First-principles data

GGA-PBEsol predicts that the (001) surface of Mg5Pt6In in Immm (12.5 Å film) has a surface energy per unit area of 1.67 J m⁻².

HSE predicts that the (010) surface of CsPdTe in C2/m (4.6 Å film) (remark: doubtful: it includes the strain energy of another functional's geometry) has a surface energy per unit area of 0.46 J m⁻².

GGA-PBEsol gives the (001) facet of Au₃Pd₄Ti₄ in I4/mmm (15.7 Å slab) a surface energy per unit area of 2.18 J m⁻².

GGA-PBEsol predicts that the (10-10) surface of Mg2LaAu4Zn in R-3m (3.9 Å film) has a surface energy per unit area of 1.06 J m⁻².

r²SCAN+SOC gives the (101) facet of ZnAg₂Ca₃ in P4/mmm (6.9 Å slab) (remark: doubtful: it includes the strain energy of another functional's geometry) a surface energy per unit area of 0.84 J m⁻².

SevenNet-0 (machine-learned potential) predicts that the (110) surface of Sn3Se4 in C2/m (11.5 Å film) has a surface energy per unit area of 0.15 J m⁻².

GGA-PBEsol gives the (100) surface of RhAg2F8 in C2/m (4.8 Å film) a surface energy per unit area of 0.21 J m⁻².

r²SCAN+rVV10 predicts that the (010) facet of GaNi₂S₃ in Cc (16.2 Å slab) has a surface energy per unit area of 0.80 J m⁻².